{"compound": "stannite Ag2CdS4Sn", "method": "TM", "calculated smallest direct gap [eV]": 0.409}
{"compound": "Cd3MgS3Se", "space_group": "No. 38", "method": "DFT (LDA)", "direction-averaged hole mass mh (harmonic mean) [m₀]": 0.292, "modulus of rigidity (Hill average) [GPa]": 17.70, "Young's modulus (Voigt–Reuss–Hill average) [GPa]": 48.54, "highest phonon frequency at q = 0 for the cell used in the calculation [cm^-1]": 325.1, "Poisson's ratio νH in the Hill approximation": 0.371, "longitudinal sound speed in the polycrystalline material [km/s]": 4.327}
{"compound": "CuP2Si", "space_group": "No. 122", "method": "DFT (LDA)", "ΔHf [eV per atom]": -0.15}
{"compound": "3R-S2W", "system": "+3% shear, axes [1-100] and [11-20]", "method": "DD-PBE0", "calculated bandgap energy [eV]": 1.42, "expt.": "unstrained S2W (3R, R3m): optical gap = 2.07 eV"}
{"compound": "PtS4Sn", "space_group": "No. 74", "method": "DFT-r2SCAN", "direction-averaged hole mass mh (harmonic mean) [m₀]": 0.688}
{"compound": "AlLi3P2", "space_group": "No. 72", "method": "DFT-HSE06", "calculated smallest direct gap [eV]": 2.432, "direction-averaged hole mass mh (harmonic mean) [m₀]": 0.440, "expt.": "AlLi3P2 (orthorhombic, Cmce): band gap = 2.75 eV (approximate value)"}
{"compound": "BaSrAsBr", "space_group": "R3m", "method": "DFT-PBEsol", "cell volume per atom [A^3/atom]": 34.7}
{"compound": "ScCu2GaO4", "space_group": "P-3m1", "system": "+2.25% biaxial strain in the (0001) plane", "method": "PET-OMat-S (machine-learned potential)", "cell volume per atom [A^3/atom]": 12.7}
{"compound": "Co2LaSi2", "space_group": "No. 139", "system": "constrained to the LaOs2Si2 lattice", "method": "PBEsol+DMFT", "maximum long-time d-shell magnetic moment in the paramagnetic phase [μ_B]": 0.421, "maximum short-time (τ = 0) d-shell moment [μ_B]": 1.438, "mass enhancement m*/m": 1.663}
{"compound": "GeSr4Te5", "space_group": "No. 139", "method": "optB88-vdW", "me* [m₀]": 0.19}
{"compound": "AlCNb3", "space_group": "No. 221", "method": "DFT-PBEsol", "cell volume per atom [A^3/atom]": 15.5}
{"compound": "Hg3Mg3Se5Te", "space_group": "No. 156", "method": "DFT-r2SCAN", "D_calc [g/cm^3]": 5.728, "average nearest-neighbor distance ⟨dNN⟩ [Å]": 2.633, "lattice parameter along the a axis [Å]": 4.347, "unit cell dimension c [Å]": 21.21, "mean Mg-site bond distance (CN = 4) [Å]": 2.625}
{"compound": "Ge4IrNi2", "space_group": "No. 166", "method": "MACE-MPA-0 (machine-learned potential)", "modulus of rigidity (Hill average) [GPa]": 44.79, "Young's modulus (Voigt–Reuss–Hill average) [GPa]": 120.7, "stiffness matrix element C11 [GPa]": 168.1, "stiffness matrix element C12 [GPa]": 116.8, "stiffness matrix element C13 [GPa]": 90.08, "stiffness matrix element C33 [GPa]": 263.3}
{"compound": "CSn5", "space_group": "No. 156", "method": "DFT-r2SCAN", "remark": "without LO-TO splitting", "highest-frequency Γ mode without LO–TO splitting [cm^-1]": 525}
{"compound": "BaLa", "space_group": "No. 65", "method": "r2SCAN+D3(BJ)", "DOS near EF (about ±0.2 eV) [states/eV per atom]": 1.836, "mean Fermi velocity ⟨vF⟩ [10⁵ m/s]": 2.503, "unscreened plasma energy averaged over polarisation directions [eV]": 3.471, "ρ × λ (directional average) [10⁻¹⁶ Ω m²]": 17.00}
{"compound": "CaCdNi2", "space_group": "No. 166", "method": "DFT-PBEsol", "bulk elastic modulus [GPa]": 62}
{"compound": "PtS2Se2Ti", "space_group": "No. 164", "method": "rVV10", "bulk elastic modulus [GPa]": 45}
{"compound": "InIr2Zr", "space_group": "No. 139", "method": "DFT-PBEsol", "softest optical mode frequency at q = 0 (negative if unstable) [cm^-1]": 127.5, "phonon-limited basal-plane resistivity at room temperature [uOhm cm]": 32.52, "c-axis ρe-ph at room temperature [uOhm cm]": 3.365, "λ": 0.182, "conduction-electron mean free path at room temperature [nm]": 18.94}
{"compound": "MnTi2V3", "space_group": "No. 166", "method": "DFT-HSE06", "remark": "without LO-TO splitting", "highest-frequency Γ mode without LO–TO splitting [cm^-1]": 359}
{"compound": "half-Heusler GePtTi", "system": "-1% axial strain in the [001] direction", "method": "PBEsol+DMFT", "calculated bandgap energy [eV]": 0.84}
{"compound": "Cl5Fr2Na3", "space_group": "No. 12", "method": "PET-MAD-S 1.6 (machine-learned potential)", "bulk elastic modulus [GPa]": 19}
{"compound": "AuInPd", "space_group": "No. 74", "method": "DFT-HSE06", "ΔHf [eV per atom]": -0.41}
{"compound": "K2TlCl3", "space_group": "Immm", "system": "+1% biaxial strain in the (100) plane", "method": "DFT-PBEsol", "cell volume per atom [A^3/atom]": 31.2}
{"compound": "CGe4Si3", "space_group": "No. 6", "system": "-3.6% biaxial (100) strain at constant perpendicular cell length", "method": "HSE12", "calculated bandgap energy [eV]": 0.00}